First-principles data

## tetragonal lanthanum scandium aluminum oxide La2ScAlO6 (P4/mmm), P = 2 GPa
CHGNet 0.3.0 (machine-learned potential) results
average volume per atom: 12.1 A^3/atom